Compound & Space group & Case & measured & Theory & Remark & Result \\
\hline
InAs0.4375Sb0.5625/InSb on In0.5625Al0.4375Sb(001) & - & - & - & HSE06 with spin–orbit coupling & a layer has next to no gap & CBO (InSb − InAs$_{0.4375}$Sb$_{0.5625}$) 0.412 eV; VBO (InAs$_{0.4375}$Sb$_{0.5625}$ − InSb) -0.270 eV; calculated band gap E$_g$ of InAs$_{0.4375}$Sb$_{0.5625}$ -0.0284 eV; calculated band gap E$_g$ of InSb 0.114 eV \\
B(01-12) (R-3m) deposited on Sr$_4$P$_2$O(001) (I4/mmm) & - & - & - & r²SCAN+rVV10 with HSE06 band edges & - & VBO (B − Sr$_4$P$_2$O) 0.521 eV; CBO (B − Sr$_4$P$_2$O) 0.668 eV \\
P63/mmc Pr(0001) on R-3c AlF3(10-11) & - & - & - & r²SCAN+rVV10 with HSE06 band edges & this method failed a lab check: a barrier's change between two metals on one substrate; 4f levels left out & E$_c$ − E$_F$ at the interface 2.41 eV; E$_F$ − E$_v$ at the interface 8.33 eV \\
LaScO3/BaZr0.5Sn0.5O3 on LaScO3(001) & - & - & - & a dielectric-dependent hybrid with spin–orbit coupling & - & VBO (LaScO$_3$ − BaZr$_{0.5}$Sn$_{0.5}$O$_3$) 0.600 eV; calculated band gap E$_g$ of LaScO$_3$ 6.17 eV; calculated band gap E$_g$ of BaZr$_{0.5}$Sn$_{0.5}$O$_3$ 6.82 eV \\
Au on ZnS(001) & - & - & Au on ZnS: Schottky barrier for electrons = 2 eV (298 K, vacuum-cleaved surface, photoresponse) & r²SCAN with HSE06 band edges & this method failed a lab check: a barrier's change between two contacts on one III–V crystal; this method failed a lab check: a barrier's change between two nitrides or other such compounds on Si or Ge & E$_c$ − E$_F$ at the interface 1.67 eV; E$_F$ − E$_v$ at the interface 1.69 eV \\
TeO$_2$(110) (P4$_1$2$_1$2)/YOF(0001) (R-3m) & - & - & - & r²SCAN+rVV10 & - & ideal work of separation (W$_{sep}$) 0.452 J/m^2; shortest interatomic distance across the interface 2.36 Å; interface dipole potential step ΔV -0.353 eV \\
HgCdTe$_2$(100) (P-4m2) [zincblende (110)] deposited on Zr$_2$N$_2$S(0001) (P6$_3$/mmc) & - & - & - & r²SCAN+rVV10 with HSE06 band edges & - & VBO (HgCdTe$_2$ − Zr$_2$N$_2$S) 0.780 eV; CBO (HgCdTe$_2$ − Zr$_2$N$_2$S) -0.218 eV \\
GaP(110) (F-43m)/HfSe$_3$(001) (P2$_1$/m), coincidence cell 2 & - & - & - & r²SCAN+rVV10 & - & ideal work of separation (W$_{sep}$) 0.246 J/m^2; shortest interatomic distance across the interface 3.44 Å; interface dipole potential step ΔV 0.130 eV \\
Te(10-10) (P3$_1$21) deposited on CsBr(110) (Pm-3m) & - & - & - & r²SCAN+rVV10 with HSE06 band edges & - & VBO (Te − CsBr) 1.95 eV; CBO (Te − CsBr) -3.20 eV \\
Ir$_2$Ta$_2$Sr & I4/mmm & - & - & DFT-r2SCAN & - & net spin moment 0.00 Bohr magnetons per atom \\
RhNi$_2$ & Cmcm & - & - & DFT-r2SCAN & - & modulus of rigidity 107 GPa; modulus of elasticity 276 GPa \\
ZnTe(110) (F-43m)/K$_2$PtS$_2$(011) (Immm) & - & - & - & r²SCAN+rVV10 & - & ideal work of separation (W$_{sep}$) 0.282 J/m^2; shortest interatomic distance across the interface 2.42 Å; interface dipole potential step ΔV 1.39 eV \\
HfIr$_2$Si & Pnma & - & - & DFT-r2SCAN & - & B$_0$ 253 GPa \\
YSi$_2$(001) (I4$_1$/amd)/Na(100) (Im-3m) & - & - & - & r²SCAN+rVV10 & - & ideal work of separation (W$_{sep}$) 0.973 J/m^2; shortest interatomic distance across the interface 2.79 Å; contact potential difference (CPD) 1.84 eV \\
In$_{0.125}$Al$_{0.875}$As$_{0.875}$P$_{0.125}$/In$_{0.8125}$Al$_{0.1875}$As$_{0.125}$P$_{0.875}$ grown on InP(001) & - & - & - & HSE06 with spin–orbit coupling & - & CBO (In$_{0.8125}$Al$_{0.1875}$As$_{0.125}$P$_{0.875}$ − In$_{0.125}$Al$_{0.875}$As$_{0.875}$P$_{0.125}$) -0.152 eV; VBO (In$_{0.125}$Al$_{0.875}$As$_{0.875}$P$_{0.125}$ − In$_{0.8125}$Al$_{0.1875}$As$_{0.125}$P$_{0.875}$) 0.105 eV; calculated band gap E$_g$ of In$_{0.125}$Al$_{0.875}$As$_{0.875}$P$_{0.125}$ 1.62 eV; calculated band gap E$_g$ of In$_{0.8125}$Al$_{0.1875}$As$_{0.125}$P$_{0.875}$ 1.57 eV \\
Cr(110)/PbWO$_4$(101) (scheelite structure) & - & - & - & r²SCAN+rVV10 & this method failed a lab check: a work of adhesion's change between two substrates & separation work 1.25 J/m^2; work of adhesion W$_{ad}$ (at most 2γ_metal) 1.25 J/m^2; contact angle 127 deg \\
Pt(001)/SnO$_2$(100) (rutile structure) & - & - & - & r²SCAN+rVV10 & - & interfacial separation 1.45 Å \\
amorphous SiO2/HfO2 with an oxide layer of 75% Ba and 25% Sr & - & - & - & DFT-r2SCAN & a learned potential made the glass & ΔV$_T$ -1.37 V; thickness increase 2.96 Å; energy relative to the crystalline oxide, normalised per cation -1.36 eV \\
MgO(100) (Fm-3m) deposited on Ca$_3$BiN(100) (Pm-3m) & - & - & - & r²SCAN+rVV10 with HSE06 band edges & - & VBO (MgO − Ca$_3$BiN) -4.57 eV; CBO (MgO − Ca$_3$BiN) 1.41 eV \\
Fm-3m Al(100) on P42/mnm TaO2(110), fit 3 & - & - & - & r²SCAN+rVV10 & - & ideal work of separation (W$_{sep}$) 1.72 J/m^2; shortest interatomic distance across the interface 1.78 Å; contact potential difference (CPD) 0.248 eV \\
KI (100) covered by K2PtCl4 (001) & - & - & - & r²SCAN+rVV10 with HSE06 band edges & - & VBO (K$_2$PtCl$_4$ − KI) -0.820 eV; CBO (K$_2$PtCl$_4$ − KI) -2.46 eV \\
Hf$_2$S(0001) (P6$_3$/mmc)/ZnP$_2$(001) (P4$_3$2$_1$2) & - & - & - & r²SCAN+rVV10 & - & shortest interatomic distance across the interface 2.46 Å; interface dipole potential step ΔV 0.406 eV \\
V$_3$B$_2$(201) (P4/mbm)/SnO$_2$(100) (P4$_2$/mnm) & - & - & - & r²SCAN+rVV10 & this method failed a lab check: work of separation & ideal work of separation (W$_{sep}$) 3.74 J/m^2 \\
PtF$_4$(010) (Fdd2) deposited on Si$_2$N$_2$O(110) (Cmc2$_1$), coincidence cell 2 & - & - & - & r²SCAN+rVV10 with HSE06 band edges & - & VBO (PtF$_4$ − Si$_2$N$_2$O) -0.539 eV; CBO (PtF$_4$ − Si$_2$N$_2$O) -3.89 eV \\
B$_6$O(0001) (R-3m)/Li$_2$O(111) (Fm-3m) & - & - & - & r²SCAN+rVV10 & - & ideal work of separation (W$_{sep}$) 0.439 J/m^2; shortest interatomic distance across the interface 2.36 Å; interface dipole potential step ΔV 1.58 eV \\
DyCl$_3$(021) (Cmcm) deposited on MoSe$_2$(0001) (P6$_3$/mmc) & - & - & - & r²SCAN+rVV10 with HSE06 band edges & 4f levels left out & VBO (DyCl$_3$ − MoSe$_2$) -3.17 eV; CBO (DyCl$_3$ − MoSe$_2$) 0.214 eV \\
ErAs/Si(100) interface & - & - & - & DFT-r2SCAN & - & specific interfacial energy 1.44 J/m^2 \\
C14 VBe2 & P63/mmc & (11-21) surface & - & DFT-r2SCAN & - & E$_{surf}$ 3.10 J/m^2 \\
In2Se3-down/phosphorene heterobilayer & - & - & - & r²SCAN+rVV10 with HSE06 band edges & - & CBO (In$_2$Se$_3$-down − phosphorene) -0.162 eV \\
P-3m1 Nd2O2S(01-11) on P-4m2 AlGaAs2(100) [zincblende (110)] & - & - & - & r²SCAN+rVV10 with HSE06 band edges & 4f levels left out & VBO (Nd$_2$O$_2$S − AlGaAs$_2$) -1.30 eV; CBO (Nd$_2$O$_2$S − AlGaAs$_2$) 0.846 eV \\
K2Cd3F8 & R-3m & - & - & DFT-HSE06 & - & calculated E$_g$ 5.82 eV \\
P63/mmc Mg(0001) on Im-3 IrAs3(100) & - & - & - & r²SCAN+rVV10 with HSE06 band edges & this method failed a lab check: a barrier's change between two metals on one substrate & E$_c$ − E$_F$ at the interface 1.04 eV; E$_F$ − E$_v$ at the interface -0.307 eV \\